Simulation summary

Calculations on tribasic sodium phosphate (Na$_3$PO$_4$) in No. 161 (element: Na, temperature: 600, vacancies: 2) with PET-MAD corrected by r2SCAN, by classical dynamics yield a log₁₀ σ_Na (ionic, 600 K, 2% of Na sites vacant, value or upper limit) of -0.48 log₁₀ of S/cm and an activation energy for Na diffusion with 2% Na vacancies from MD with a DFT-corrected potential of 0.18 eV.
With PET-OMat corrected by r2SCAN, by classical dynamics, we obtain for NaCaErF$_6$ in No. 143 (element: Na, temperature: 600, vacancies: 2) a log₁₀ σ_Na (ionic, 600 K, 2% of Na sites vacant, value or upper limit) of -0.68 log₁₀ of S/cm and an activation energy for Na diffusion with 2% Na vacancies from MD with a DFT-corrected potential of -0.11 eV.